Computed values

1. TaSnS4 (#10): LDA density of states within about 0.2 eV of the Fermi energy 0.407 states/eV per atom
2. LuVS6 (#6), two-dimensional (2D) nanosheet, 2L: vdW-DF-C09 (remark: doubtful) vacuum work function 4.81 eV
3. AlN(10-10), slab thickness = 10.8 Å: SevenNet-l3i5+D3(BJ) (machine-learned potential) surface energy γ 2.60 J m-2
4. Ge2Si(100) (#12), 17.8 Å film with H-terminated surfaces: LDA CBM depth below vacuum 3.48 eV
5. RuCoGeSi (P21): SevenNet-l3i5 (machine-learned potential) VRH shear modulus G 56.08 GPa, Hill-averaged Young's modulus 149.6 GPa, VRH Poisson's ratio 0.334, longitudinal acoustic velocity (polycrystalline average) 5.186 km s⁻¹, polycrystalline shear wave velocity 2.592 km s⁻¹, Debye temperature (elastic) 368.5 K
6. cubic CaF2: PBE formation energy from the elements -3.93 eV atom⁻¹; vs observed: formation enthalpy = -291.5 kcal/mol (fluorite)
7. Nb4NiSi (#124): PBEsol formation energy from the elements -0.40 eV atom⁻¹
8. ordered In0.2Ga0.8As(11-20) (#160), slab thickness = 8.3 Å: PBE calculated bandgap energy 1.03 eV; vs observed: In0.2Ga0.8As (alloy, F-43m): band gap = 1.13 eV (film, 300 K, direct, epitaxial single crystal on (100) GaAs, n = 1e17 to 1e18 cm-3, electroreflectance)
9. LiAgBi2I8 (#12): PBE cell volume per atom 41.7 A^3/atom
10. Th2N2Se (#139), neutral Th vacancy, 25-atom host supercell: HSE06+D3(BJ) (remark: doubtful: the moment doesn't fit the electron count, so bands are partly filled on this k-mesh) calculated width of the largest electronic gap close to E_F 0.952 eV, calculated highest occupied to lowest unoccupied eigenvalue gap 0.000 eV, M_tot per cell 3.5 μB, largest atomic spin magnetic moment 0.583 μB
11. CaCdZn (#46), Au dopant on a Cd site, 12.5% Au doping: PBE density of states within about 0.4 eV of the Fermi energy 0.568 states/eV per atom
12. V2TaNbS8 (#71): PBEsol cell volume per atom 18.3 A^3/atom